{"formula": "H-covered Si(001)-2×1 with rebonded SB steps", "case": "reaction SiCl2(g) + H* → SiHCl2* (insertion in a surface bond) at a surface Si atom that is rebonded to a step, 4.73 nm² cell", "xc": "transition-state theory on rev-vdW-DF2//r²SCAN+rVV10", "remark": "not checked against measurements", "log10(k/s⁻¹) from the adsorbed state at 800 °C": 8.9, "log10(k/s⁻¹) from the adsorbed state at 1000 °C": 9.4}
{"formula": "amorphous SiO2 with 4.1 OH per nm²", "case": "etch step (*O)2SiCl2 + HCl(g) + H2O(g) → (*O)SiCl3 + *OH + H2O(g) (HCl breaking the Si-O back bond, with H2O as the proton's relay; once the site has reacted with 1 HCl), at the Si that starts bonded to O at 1.60, O at 1.61, Cl at 2.02 and Cl at 2.04 Å, whose 1.61 Å bond breaks, 1.45 nm² cell", "xc": "transition-state theory on r²SCAN+rVV10", "remark": "this method missed its lab check on barriers; one patch of a glass that a learned potential made; one site of one small amorphous model; the products lie above the transition state; the surface is metastable, as it has a lower form", "log10(k/s⁻¹) for barrier crossing from the adsorbed state at 25 °C": -5.6, "log10(k/s⁻¹) for barrier crossing from the adsorbed state at 250 °C": 1.8, "log10(k/s⁻¹) for barrier crossing from the adsorbed state at 600 °C": 5.7}
{"formula": "Si0.5Ge0.5(100), with OH on each dimer's Si and H on its Ge, on alternate sides of the row", "case": "etch step (*Ge)(*GeH)(*Si)Si(OH) + HF(g) + H2O(g) → (*GeH)(*Si)SiF(OH) + *GeH + H2O(g) (HF breaking the Si-Ge back bond, with H2O as the proton's relay), at the Si that starts bonded to O at 1.66, Si at 2.36, Ge at 2.39 and Ge at 2.47 Å, whose 2.39 Å bond breaks, 1.22 nm² cell", "xc": "transition-state theory on rev-vdW-DF2//r²SCAN+rVV10", "remark": "r2SCAN+rVV10 missed its lab check on barriers; one random arrangement of the alloy", "log10(k/s⁻¹) for barrier crossing from the adsorbed state at 25 °C": -14.2, "log10(k/s⁻¹) for barrier crossing from the adsorbed state at 250 °C": -2.7, "log10(k/s⁻¹) for barrier crossing from the adsorbed state at 600 °C": 3.4}